Computed values

1. ScIn3S6 (I4_1/amd): r2SCAN, of the electrons alone, at long wavelengths optical birefringence 0.006, refractive index 2.536
2. ZrFeAl (Amm2): r²SCAN (remark: the magnetic order is undecided) magnetic moment per atom 0.16 Bohr magnetons per atom
3. C2N2 (Pbca): r2SCAN+rVV10 mass density 1.35 g cm⁻³, energy above the convex hull of competing phases 748 meV per atom, cohesive energy of the solid 5.52 eV/atom
4. wurtsalt ZnZrN2: DD-r2SCANH with spin-orbit coupling calculated energy band gap 3.33 eV
5. CdSbSe2Cl (Pnma): HSE calculated minimum direct band gap 2.10 eV
6. orthorhombic Sc2Mo3O12: HSE calculated minimum direct band gap 5.30 eV, bandgap calculated with spin–orbit coupling (SOC) 5.22 eV, mass density 3.03 g cm⁻³, energy above the convex hull of competing phases -120 meV per atom
7. In3SbS6 (P2_1/m): DD-r2SCANH with spin-orbit coupling calculated energy band gap 1.77 eV
8. LiAl(CO3)2 (R-3): r2SCAN+U mean atomic volume 8.7 Å^3/atom